Computed values

Calculations on the reaction O-H* + MoO2Br2 → O-MoO2Br* + HBr on TiN(111), with a full layer of O in the places of the next N, and H on one O in three (0.93 nm² cell) with r2SCAN+rVV10 (remark: a structure isn't fully relaxed) yield a length of the new Mo-O bond in the product of 1.91 angstrom. Calculations on the reaction O-MoCl4* + MeOH → O-MoCl3(OMe)* + HCl (co-reactant's ligand exchange; following O-H* + MoCl5 → O-MoCl4* + HCl; the grafted Mo is bonded to one O of the surface) on low-cristobalite SiO2(101) with 4.9 single silanol groups per square nanometre (lateral cell area of 1.63 nm²) with r2SCAN+rVV10 yield a Mo-O bond length of the newly formed bond in the product of 1.80 angstrom and a H-O bond length of the newly formed bond in the product of 0.96 angstrom. Calculations on the reaction O-H* + Mo(NtBu)2(NMe2)2 → O-Mo(NtBu)2(NMe2)* + HNMe2 (Mo(NtBu)2(NMe2)2 = bis(tert-butylimido)bis(dimethylamido)molybdenum) on amorphous Al2O3 surface with an OH density of 7.2 nm⁻² (slab cell with a surface area of 2.22 nm²) with r2SCAN+rVV10 (remark: one patch of a glass that a learned potential made; the path is probably at a poor site; the slab has a lower form) yield a length of the new Mo-O bond in the product of 2.03 angstrom. With r2SCAN+rVV10, we obtain for the reaction MoF6 → MoF5* + F* (dissociative adsorption) on bare monoclinic HfO2(-111) (1.31 nm² cell) (remark: a further reaction gives a lower product) a Mo-O bond length of the newly formed bond in the product of 2.27 angstrom and a F-Hf bond length of the newly formed bond in the product of 2.13 angstrom. With r2SCAN+rVV10, we obtain for the reaction Mo(MeCp)(CO)2(NO) → Mo(MeCp)(CO)(NO)* + CO (Mo(MeCp)(CO)2(NO) = dicarbonyl(methylcyclopentadienyl)(nitrosyl)molybdenum) on Cu2O(100) with 5.6 bridging OH per 100 Å² (model for the native oxide on copper) (slab cell with a surface area of 1.43 nm²) a length of the new Mo-O bond in the product of 2.13 angstrom.